Computed values

- ZrTe₂ (space group R-3m): r2SCAN+rVV10 real part ε1 of the complex permittivity for 633 nm light -0.92, imaginary part of the dielectric constant at a wavelength of 633 nm 6.1
- Cs2KAm2Si4O14 (space group Cmmm): r²SCAN Am 6d contribution to N(EF) in states per eV per Am atom 0.004, Am 5f contribution to N(EF) in states per eV per Am atom 0.28, Si 3p contribution to N(EF) in states per eV per Si atom 0.001, O 2p contribution to N(EF) in states per eV per O atom 0.012
- Ba₂MnSbSe₅ (space group Cmc2₁): r2SCAN+rVV10 Mn-projected spin moment magnitude from a calculation with spin-orbit coupling 3.89 μB, net μ_spin (SOC) 4.01 μB per formula unit
- BiCuO₃ (space group P2₁/c): r²SCAN mean atomic volume 13.6 Å3/atom
- Y4CuZn2Al (space group R-3m): r²SCAN bulk modulus B0 67 GPa
- Ca2Pd4AgSb3 (space group P-4m2): r²SCAN Ca 3d contribution to N(EF) in states per eV per Ca atom 0.33, Pd 4d contribution to N(EF) in states per eV per Pd atom 0.33, Ag 4d contribution to N(EF) in states per eV per Ag atom 0.060, Sb 5s contribution to N(EF) in states per eV per Sb atom 0.041, Sb 5p contribution to N(EF) in states per eV per Sb atom 0.61
- Na₅EuTaAs₄ (space group Cc): r2SCAN+rVV10 site-resolved magnetic moment (Eu) 6.81 μB, site-resolved magnetic moment (Ta) 0.04 μB
- Ca₄NiZn₃ (space group Pmm2): r²SCAN elastic stiffness constant C44 19.1 GPa, elastic stiffness constant C55 22.1 GPa, elastic stiffness constant C66 25.1 GPa